Crystal & Space group & System & Theory & Remark & Result \\
\hline
Ca$_2$Cu$_2$O$_5$ & C2/c & - & DFT (r2SCAN) & - & computed direct gap E$_g$^dir 1.41 eV \\
Ba6Ni3Sc2IrO18 & R-3m & - & hybrid DFT (HSE06) & - & volume 13 Å³/atom \\
LaWO$_5$ & P$\bar{1}$ & - & r²SCAN+rVV10 & the magnetic order is undecided & largest local moment 0.53 μ_B; μ_0M_s 0.06 T; energetic preference for ferromagnetism over the lowest-lying alternative ordering 0.0 meV per magnetic atom \\
Pd$_2$CoSi & Pnma & double counting: fixed, bands: pbesol, kelvin: 600 & PBEsol+DMFT at 600 K with a fixed double counting, paramagnetic & - & paramagnetic DMFT band gap 0.0 eV; DFT+DMFT mass enhancement factor 3.12; electronic specific heat coefficient γ per formula unit from dynamical mean-field theory 30.7 mJ/(mol K²); maximum single-axis long-lived local moment of the paramagnetic phase from DMFT 1.06 μ_B; maximum DMFT instantaneous local moment √⟨m_z²⟩ 1.63 μ_B \\
V3S & P42/nbc & - & DFT (r2SCAN) & - & G 101 GPa; Young's modulus of elasticity 263 GPa \\
CuGe2Sb3 & Imm2 & no spin & r²SCAN+rVV10 & - & formation energy from the elements 0.1 eV/atom \\
Mg3V2O5 & C2/m & - & hybrid DFT (HSE06) & - & formation energy from the elements -2.7 eV/atom \\
AlW3N5 & Pmn21 & - & DFT (r2SCAN) & - & computed E$_{gap}$ 0.0 eV \\
F$_{2}$MoO$_{4}$Ti & Pm, No. 6 & - & r²SCAN+rVV10 & - & volume 12 Å³/atom \\
MnCo$_2$B$_2$ & Cmmm & (041)-oriented surface & DFT (r2SCAN) & - & surface energy γ 1.9 J m⁻² \\
monocalcium silicate (CaSiO$_3$) & P2$_1$/m & (001)-oriented surface & DFT (r2SCAN) & - & surface energy γ 0.6 J m⁻² \\
Ca$_4$SiO$_2$ & Amm2 & - & DFT (r2SCAN) & - & formation energy from the elements -2.0 eV/atom \\
Cu$_2$Al$_2$O$_5$ & P2/c & - & DFT (r2SCAN) & - & volume 10 Å³/atom \\
Sr$_3$Y$_2$Fe$_2$Nb$_2$As$_2$N$_6$S & I4/mmm & - & DFT (r2SCAN) & - & magnetization M 0.0 μB/atom \\
mohite (dicopper tin trisulfide) & - & (010)-oriented surface & r²SCAN+rVV10 & - & surface energy γ 0.6 J m⁻² \\
Bi$_2$AsSe$_3$ & P$\bar{3}$m1 & - & r²SCAN+D4 & - & calculated density 7.25 g/cc; energy relative to competing phases 46 meV atom⁻¹; DOS(E$_F$) 0.05 per eV per atom \\
BaSrTbBiO$_6$ & F$\bar{4}$3m & - & DFT (r2SCAN) & 4f moments left out & magnetization M 0.0 μB/atom \\
LiLuScTaO$_6$ & Pm & - & an optimally tuned hybrid (PBE-based) & - & short-range HFX fraction α$_{SR}$ (tuned) 27.2 %; spatial spread of the Wannier orbital on which the hybrid functional is tuned 1.08 Å² \\
NiSi$_2$S$_5$ & I2$_1$2$_1$2$_1$ & - & r²SCAN+rVV10 & - & calculated density 2.80 g/cc; energy relative to competing phases 60 meV atom⁻¹; cohesive energy per atom 4.38 eV/atom \\
ZrTi$_3$N$_4$ & Cmmm & - & r²SCAN+DMFT at 600 K with a fixed double counting, paramagnetic & - & paramagnetic DMFT band gap 0.0 eV; DFT+DMFT mass enhancement factor 1.19; electronic specific heat coefficient γ per formula unit from dynamical mean-field theory 9.0 mJ/(mol K²); maximum DMFT instantaneous local moment √⟨m_z²⟩ 1.45 μ_B; maximum single-axis long-lived local moment of the paramagnetic phase from DMFT 0.10 μ_B \\
Mn$_3$Sn & Pmmn & - & r²SCAN+rVV10 & - & formation energy from the elements -0.1 eV/atom \\
Sr$_4$CuO$_5$ & Pmmn & - & DFT (r2SCAN) & - & volume 16 Å³/atom \\
Nb4CrC4 & I4/m & - & DFT-PBEsol & - & G 173 GPa; Young's modulus of elasticity 424 GPa \\
Ni$_2$TaO$_4$ & P2/m & - & r²SCAN+U & - & largest local moment 1.68 μ_B; μ_0M_s 0.00 T; energetic preference for ferromagnetism over the lowest-lying alternative ordering -4 meV per magnetic atom \\
KNbSe$_2$ & P6$_3$/mmc & - & DFT (r2SCAN) & - & calculated density 5.26 g/cc; energy relative to competing phases 31 meV atom⁻¹; cohesive energy per atom 4.26 eV/atom \\
MgReO$_3$ & P$\bar{1}$ & (213)-oriented surface & DFT (r2SCAN) & - & surface energy γ 1.4 J m⁻² \\
Mg$_2$Pd$_2$H & Cmce & (010)-oriented surface & DFT (r2SCAN) & - & work function Φ 4.0 eV \\
CaSn(CO$_3$)$_2$ & Pbca & - & DFT (r2SCAN) & - & computed direct gap E$_g$^dir 3.80 eV \\
MgV$_3$O$_9$ & C2/c & - & hybrid DFT (HSE06) & - & computed direct gap E$_g$^dir 1.17 eV \\
Mo$_2$Sb$_2$Te & P$\bar{4}$c2 & - & r²SCAN+rVV10 & - & formation energy from the elements 0.2 eV/atom \\
Ba$_2$BiGaO$_6$ & Fm$\bar{3}$m & (100)-oriented surface & DFT (r2SCAN) & - & surface energy γ 1.1 J m⁻² \\
Sr$_2$CdO$_2$I$_2$ & P2$_1$/c & (010)-oriented surface & r²SCAN+rVV10 & - & surface energy γ 0.5 J m⁻² \\